{"formula": "reaction Rh(acac)(cod)* → Rh(cyclo[CCH2CH2CHCHCH2CH2CH])(acac)* + H* on Rh(211) precovered with 11.2 B per nm²", "case": "1.78 nm² cell, acac: acetylacetonate, cod: 1,5-cyclooctadiene", "xc": "harmonic transition-state theory on rev-vdW-DF2", "remark": "this method missed its lab check on clean surfaces' barriers; the surface itself rearranges; may be too fast, as any rise to the separated fragments isn't counted", "200 °C forward rate constant, log10(k/s⁻¹)": 8.8, "300 °C forward rate constant, log10(k/s⁻¹)": 9.5, "400 °C forward rate constant, log10(k/s⁻¹)": 10.1}
{"formula": "surface reaction HCOOH(ads) → HCOO(ads) + H(ads) on Ir(111) precovered with 1.9 ethylcyclopentadienyl groups per nm²", "case": "supercell area of 1.61 nm²", "xc": "harmonic transition-state theory on RPBE//rev-vdW-DF2", "200 °C forward rate constant, log10(k/s⁻¹)": 6.1, "300 °C forward rate constant, log10(k/s⁻¹)": 7.0, "400 °C forward rate constant, log10(k/s⁻¹)": 7.7, "lg(k_rev/s⁻¹) at 300 °C, site-normalised, unit coverages": 3.3}
{"formula": "reaction Ru(dmpd)2* + O* → Ru(CH3C(CH)CHC(CH2)CH3)(dmpd)* + OH* on Ru(0001) precovered with 7.5 O per nm²", "case": "1.59 nm² cell, dmpd: 2,4-dimethylpentadienyl", "xc": "harmonic transition-state theory on r2SCAN+rVV10//rev-vdW-DF2", "remark": "the same calculation in rev-vdW-DF2 missed its lab check on clean surfaces' barriers; may be too fast, as any rise to the separated fragments isn't counted", "base-10 logarithm of the per-site forward rate constant in s⁻¹ at 200 °C and unit coverages": 5.6, "base-10 logarithm of the per-site forward rate constant in s⁻¹ at 300 °C and unit coverages": 6.9, "base-10 logarithm of the per-site forward rate constant in s⁻¹ at 400 °C and unit coverages": 7.9}